r2SCAN+rVV10 run on Ga2AlN3 (Cmc21) finished: ρ = 5.25 g/cm3, energy above the lowest-energy combination of other phases = 1 meV atom⁻¹, energy of cohesion = 5.07 eV/atom
HSE06, as a correction to r2SCAN+rVV10 run on ordered Hg0.75Zn0.25Te (100) surface (P-43m, #215) finished: IP (HSE06) = 5.11 eV, electron affinity χ of the lowest-energy surface calculated with HSE06 = 4.50 eV
DFT-r2SCAN run on Y2Cu2Sn (Cmmm) finished: modulus of rigidity (G) = 34 GPa, modulus of elasticity in tension = 89 GPa
r2SCAN+rVV10 run on Mn2Sr2O5 (Pbam, #55) finished: modulus of rigidity (G) = 88 GPa, modulus of elasticity in tension = 214 GPa